{"compound": "a-SiO2 (4.1 OH/nm²)", "system": "(cyclopentadienyl)tris(dimethylamido)zirconium adsorbed on a full inhibitor layer of (dimethylamino)trimethylsilane (bound by SiMe3(NMe2) + H* → SiC3H9* + C2H7N; 2.8 per nm²), less one molecule per cell,, lateral cell area: 1.45 nm²", "method": "HSE06-D3(BJ)//r²SCAN+rVV10", "remark": "not checked against measurements; one patch of a glass that a learned potential made; the slab has a lower form", "molecular E_ads, negative for exothermic adsorption [eV]": -0.85}
{"compound": "bare TiN(100)", "system": "reaction C4H10O3P* + H2O → BuPO3H2 + OH* at a full inhibitor layer of butylphosphonic acid (bound by BuPO3H2 → PC4H10O3* + ½ H2; 5.6 per nm²), 1.78 nm² cell", "method": "r²SCAN+rVV10", "remark": "this method missed its lab check on layers' densities and losses", "ΔE_rxn (separated reactants → adsorbed products) [eV]": 1.06, "ΔE_rxn (separated reactants → separated products) [eV]": 2.19, "reaction energy for desorption of the gaseous product [eV]": 1.13}